Computed values

the reaction Al(CH3CH(CH2)CH3)F* → Al(CH3CH(CH2)CH3)* + F* on Al-terminated Ni2Al3(10-11) by rev-vdW-DF2 => Al-F separation at the saddle point for the dissociating bond 2.96 Å, ν_imag of the transition state (magnitude, slab frozen) 60 cm-1, net atomic Bader charges summed over the adsorbate in the transition state -1.05 e, ZPE correction to Ea,fwd -0.01 eV